[vdW-DF2] Ag2NiGeO4 [Pmm2], under biaxial strain of -1% in the (001) plane: magnetic moment = 0.12 μB per atom
[PBE] Sr2ZrTiO6 [P4mm]: formation energy = -3.20 eV per atom